Simulation summary

ZnHOF (R3m, rhombohedral), initial space group Cm by r2SCAN => computed direct gap Eg,dir 3.636 eV
Cs2RbAlF6 (Fm-3m, cubic) by evGW0@r²SCAN => computed direct gap Eg,dir 11.01 eV
ordered AlP0.5As0.5 (P3m1, trigonal) by DD-r²SCANH => computed direct gap Eg,dir 3.023 eV
Sn2Ge2STe3 (R3m, rhombohedral), (0001) biaxial strain, ε = -1.5% by PBEsol => computed direct gap Eg,dir 0.303 eV